formula  space group  case  method  remark  HSE06 migration energy for vacancy-mediated F diffusion along the most favorable pathway [eV]
PrCrF<sub>6</sub> (praseodymium chromium fluoride)  Fm-3m  ion: F, by: vacancy, directions: 1  a search for hops corrected in HSE06 (with a learned potential, which alone relaxed some or all structures)  -  0.806
NaCrF4  P21/c  -  a search for hops corrected in HSE06 (with a learned potential, which alone relaxed some or all structures)  here with no correction for the supercell's size  0.495
TlFeF6  R-3  -  HSE06 (on a learned potential's structures, which DFT didn't relax again where its forces were small, with any size correction from that potential's own relaxations, and in HSE06's lattice)  -  0.465